Computed values

## tetragonal rutile SnO2, Al_Sn-Vac_O, charge +2, spin 1/2, about Cs symmetry, nucleus: Sn with 6 O at 2.02 to 2.26 Å, 2.26 Å from the atom with the most spin
hybrid DFT (HSE06) results
remark: the isotropic part lacks core polarization
smallest-magnitude principal value of the ¹¹⁹Sn hyperfine tensor: 69.5 MHz
principal ¹¹⁹Sn hyperfine coupling constant of intermediate magnitude: 71.4 MHz
largest-magnitude principal value of the ¹¹⁹Sn hyperfine tensor: 83.5 MHz